First-principles data

| compound | symmetry | system | method | density of states within about 0.2 eV of the Fermi level [states/eV per atom] |
|---|---|---|---|---|
| PbGe3 | P3m1 | on the lattice of SnGe3 | PBE | 0.141 |